Calculated properties

reaction GeH2I2(g) → GeH2I(g) + I(g); B2GP-PLYP-D3(BJ)//ωB97X-D3(BJ) (remark: not checked against measurements); BDE(0 K) 2.73 eV
Co [P63/mmc], cleavage fracture on a (0001) plane decorated with Ti_Co substitutional defects, 1 Ti per 4 primitive in-plane unit cells (planar density 4.78 × 10¹⁴ cm⁻²), electrically neutral cell, fracture plane between layers initially 1.98 Å apart; PBEsol; rigid decohesion energy at an opening of 0.25 Å 0.395 J m-2; rigid decohesion energy at an opening of 0.45 Å 1.024 J m-2; rigid decohesion energy at an opening of 0.56 Å 1.406 J m-2; rigid decohesion energy at an opening of 0.65 Å 1.721 J m-2; rigid decohesion energy at an opening of 0.9 Å 2.543 J m-2; rigid decohesion energy at an opening of 1.4 Å 3.774 J m-2
W(110) (clean surface), MoOCl4 adsorbed on a full inhibitor layer of trimethoxy(propyl)silane (bound by Si(nPr)(OMe)3 → SiC5H13O2* + CH2O* + ½ H2; 2.0 per nm²), less one molecule per cell,, cell footprint 1.48 nm²; rev-vdW-DF2//r2SCAN+rVV10 (remark: not checked against measurements; the reference layer relaxed to a lower form); energy change on adsorption of the intact molecule (negative if bound) -5.85 eV
MFM capacitor at V = 0 (film: Pca21 Hf0.5Zr0.5O2 (001), both electrodes: W (110)), 8 cation layers thick, ordered alloy, bcc W strained to match the film, abrupt single-domain model, polarization referenced to cubic fluorite, top interface with all outermost cations replaced by Y and 1/2 O removed per outermost cation, polarization pointing away from that interface; r2SCAN+rVV10 (remark: not checked against measurements); film-center-to-bulk ratio of out-of-plane polarization 91 %
antipolar orthorhombic (Pbca) ZrO2 with Ce on 6.25% of the cation sites, clamped to the polar phase's (111) plane at -2% biaxial strain, in its own lowest orientation, one quasi-random Zr30Ce2O64 cell; r2SCAN+rVV10; cell volume normalized per cation site 33.41 Å^3; mean in-plane stress (tensile positive) -7.6 GPa
hydrogen-passivated Si0.5Ge0.5(100)-2×1 surface with a single H bonded to every dimer atom, etch step (*Ge)2(*SiH)GeH + Br(g) → (*Ge)2(*SiH)Ge• + HBr(g) (Br• taking H), computational cell spanning 1.22 nm² in the surface plane; r2SCAN+rVV10 (remark: this method missed its lab check on barriers; no saddle was found; one random arrangement of the alloy; semilocal DFT tends to lower or remove radicals' barriers); energy barrier measured from the path's initial state 0.00 eV; ΔE_overall (maximum of later-state minus earlier-state energy, incl. desorption) 0.28 eV
aqueous [Y(OH)(H2O)7]²⁺, dodecahedral, singlet; B3LYP-D4/C-PCM with no outer waters; highest harmonic frequency 3838 1/cm
surface dissociation step CH3CH(CH3)NCHCHNC(CH3)CH3* + * → CH3CH(CH3)NCHCHNC(CH2)CH3* + H* on Al/Co-terminated CoAl(110); rev-vdW-DF2 (remark: this method missed its lab check; the program warned about an electronic state); intrinsic activation energy of the surface step, from the adsorbed reactant 0.77 eV
wurtzite-type GaN with lanthanum substituted on 8.33% of the cation sites, cell relaxed to zero stress, single Ga44La4N48 SQS, all units switched together via the layered hexagonal phase; r²SCAN (remark: the same calculation in r2SCAN+rVV10 missed its lab check; real films switch at far lower fields); forward intrinsic coercive field (maximum-slope estimate from the switching path) 33.7 MV/cm; homogeneous-switching coercive field from the path's steepest slope, backward 33.4 MV/cm
amorphous SiO2 with 4.1 OH/nm², reaction [C4H9O3P]H* + HfCp2Me2 → [C4H9O3P]Hf(C5H5)2Me* + CH4 (HfCp2Me2 = bis(cyclopentadienyl)dimethylhafnium) at a full inhibitor layer of butylphosphonic acid (bound by BuPO3H2 + OH* → PC4H10O3* + H2O; 3.4 per nm²), less one molecule per cell,, cell footprint 1.45 nm², gas pressure set to 10 Pa; transition-state theory on ωB97M-V//r2SCAN+rVV10 (remark: not checked against measurements; one patch of a glass that a learned potential made; the slab has a lower form; with estimated vibrations); log10 of net reaction events per site per second at 150 °C, disregarding competing reactions 0.3; log10 of net reaction events per site per second at 250 °C, disregarding competing reactions -0.2; log10 of net reaction events per site per second at 350 °C, disregarding competing reactions -0.5
the gas-phase dissociative electron attachment e⁻ + Si(NH2)2 → Si(NH2) + NH2⁻; B2GP-PLYP-D3(BJ)//ωB97X-D3(BJ) (remark: not checked against measurements); 0 K thermochemical limit for the reaction 3.58 eV
gaseous AuBr, name: gold monobromide; PBE0-D3(BJ)//ωB97X-D3(BJ) (remark: not checked against measurements; includes a large, rough spin-orbit shift); vertical ionization energy 9.73 eV; adiabatic ionization energy (AIE) 9.74 eV
fragmentation of surface-bound Al(CH3)3 into surface-bound Al(CH3)2 and CH3 on Al3Sc(111) with Al/Sc termination and a pre-existing Sc adlayer of 10.3 atoms nm⁻², 1.16 nm² of surface per periodic cell; RPBE//rev-vdW-DF2 (remark: the surface itself rearranges; the program warned about an electronic state; the barrier may be too high, as the path starts above the reactants' lowest state); intrinsic activation energy of the surface step, from the adsorbed reactant 0.81 eV
In-Zn-O in the amorphous phase (In:Zn at. ratio 1:5), Zn atom (neighbours O at 1.93, 1.98, 2.01 and 2.11 Å; H at 1.67 Å; nearest metal In at 2.95 Å; 1.67 Å from the defect) at interstitial H (charge 0; as H on metal; nearest metals Zn at 1.7 Å, Zn at 1.7 Å, Zn at 2.4 Å, Zn at 2.5 Å and Zn at 2.9 Å); HSE06 on r2SCAN geometries (remark: a learned potential made the glass; the structure isn't a minimum in HSE06; this form is never the stable one in HSE06); integrated s spin density within the atom's PAW sphere -0.012 electrons; p component of the local spin magnetization in the PAW sphere 0.003 electrons; l = 2 spin population in the atom's PAW augmentation sphere 0.074 electrons
wurtzite ZnO [P63mc], Hf on Zn's site, charge +2, no free-carrier scattering, 1e20 defects/cm³, averaged over directions; PBEsol (partly with r2SCAN force constants) + T-matrix and Boltzmann transport (remark: the same calculation in r2SCAN missed its lab check on dopants that give free carriers; the defect's scattering is probably a little low; the change in the bonds probably reaches beyond the atoms calculated); relative lowering of the 300 K lattice thermal conductivity 47 %; defect-induced thermal resistivity at 300 K 19 m K/kW
a-InGaZnO (In:Ga:Zn = 3:1:2), Zn atom (neighbours O at 1.89, 1.97 and 2.07 Å; H at 1.62 Å; nearest metal Zn at 2.62 Å; 1.62 Å from the defect) at an O vacancy holding two H (charge 0; as two H on metals; the missing O was bonded to 2 In, 1 Ga and 1 Zn; nearest metals In at 2.1 Å, In at 2.1 Å, Ga at 2.3 Å, Zn at 2.8 Å and Ga at 3.3 Å); HSE06 ΔSCF on r2SCAN geometries (remark: not checked against measurements; a learned potential made the glass; includes a lasting rearrangement of the glass); Zn 2p core-level binding energy shift relative to the Zn average in the defect-free film -0.35 eV